Simulation summary

Formula	Case	Functional	Remark	Bader charge of the reacting Ta atom at the transition state [e]	Bader charge of the reacting N atom at the transition state [e]	Bader charge of the reacting Hf atom at the transition state [e]
distorted bare cubic TaN(100) surface	reaction HfCp2Cl2 → Hf(C5H5)Cl2* + C5H5* (HfCp2Cl2 = dichlorobis(cyclopentadienyl)hafnium), 1.54 nm² supercell	r²SCAN+rVV10	a structure isn't fully relaxed; the ideal slab's distortion is peculiar to this cell; the saddle covers only part of the step	1.93	-1.69	1.93